{"compound": "HNMe2 adsorbed on amorphous SiO2 with 4.1 OH per nm²", "system": "0.69 intact molecules per nm²", "method": "r²SCAN+rVV10", "remark": "one small patch, and a learned potential made the glass; the surface is metastable, as it has a lower form; at best metastable, as a reacted form is lower in r2SCAN+rVV10", "surface preparation energy (distortion to the adsorption geometry) [eV]": 0.34, "E_def(adsorbate) [eV]": 0.02, "ΔE_int of the deformed adsorbate and slab [eV]": -1.32, "nonlocal dispersion component of E_ads [eV]": -0.20}
{"compound": "dicobalt hexacarbonyl tert-butylacetylene adsorbed on amorphous HfO2 with 6.7 OH per nm²", "system": "0.42 intact molecules per nm²", "method": "r²SCAN+rVV10", "remark": "one small patch, and a learned potential made the glass", "surface preparation energy (distortion to the adsorption geometry) [eV]": 0.07, "E_def(adsorbate) [eV]": 0.08, "ΔE_int of the deformed adsorbate and slab [eV]": -1.36, "nonlocal dispersion component of E_ads [eV]": -0.83}
{"compound": "O₃ on bare alpha-Al₂O₃(0001)", "system": "0.73 intact molecules per nm²", "method": "r²SCAN+rVV10", "surface preparation energy (distortion to the adsorption geometry) [eV]": 0.44, "E_def(adsorbate) [eV]": 0.19, "ΔE_int of the deformed adsorbate and slab [eV]": -1.82, "nonlocal dispersion component of E_ads [eV]": -0.17, "change in zero-point energy upon adsorption [eV]": 0.05, "harmonic wavenumber of the highest-frequency adsorbate mode [cm^-1]": 1227}
{"compound": "DMAC on F-capped Si(111) (one F per top Si)", "system": "0.87 intact molecules per nm²", "method": "r²SCAN+rVV10", "remark": "an idealized termination; at best metastable, as a reacted form is lower in r2SCAN+rVV10", "surface preparation energy (distortion to the adsorption geometry) [eV]": 0.30, "E_def(adsorbate) [eV]": 0.12, "ΔE_int of the deformed adsorbate and slab [eV]": -0.89, "nonlocal dispersion component of E_ads [eV]": -0.30}